First-principles data

Calculations on interstitial Ir in monoclinic HfO2 in P21/c (net spin 1 μB at charge 0 and 0 μB at charge -1, in a metastable form at charge -1) with r2SCAN (remark: one charge is never the lowest (negative U); such energies were too low in their lab check) yield an E<sub>em</sub> for electron capture at q = 0 (vertical, if radiative) of 0.18 eV and an E<sub>abs</sub> for electron photoemission to the conduction band from q = -1 (vertical) of 2.71 eV.

Calculations on Sr<sub>5</sub>Ti<sub>4</sub>O<sub>13</sub> (Ruddlesden-Popper) (coherently strained (001) film, biaxial ε<sub>∥</sub> = +0.5%, C2/c symmetry) with LDA (remark: not checked against measurements) yield an elastic strain energy relative to the stress-free state of 12.7 meV per formula unit and an average biaxial stress (+ tensile, − compressive) of 1.4 GPa.

With r2SCAN, we obtain for an O atom (bonded to 1 In and 2 Ga; 2.78 Å from the defect) at an O vacancy holding two H (charge 0; as two H on metals; the missing O was bonded to 3 In and 1 Ga; nearest metals Ga at 1.9 Å, In at 2.3 Å, In at 2.4 Å, In at 2.8 Å and In at 3.6 Å) in amorphous InGaZnO<sub>4</sub> with a low mass density of 5.53 g cm⁻³ (remark: such values missed their lab check; a learned potential made the glass; includes a lasting rearrangement of the glass) a NQCC C_Q for ¹⁷O of 5.47 MHz and an EFG asymmetry parameter η of 0.21.

Calculations on a C atom (in C5H5Mg; bonded to H, 2 C and Mg; one of 5 alike) of reacted MgCp2 (split into C5H5Mg (on Cu) and C5H5 (on Cu)) on clean Cu(111) (1.14 nm⁻² coverage) with PBEsol ΔSCF on r²SCAN+rVV10 geometries (remark: not checked against measurements; other products may be lower; a charge-transfer final state, so the main line may lie higher) yield a core-level C 1s binding-energy shift (relative to C bonded to H, 2 C and Mg in gaseous MgCp2, after adding the adsorbate-free surface's work function) of -0.59 eV.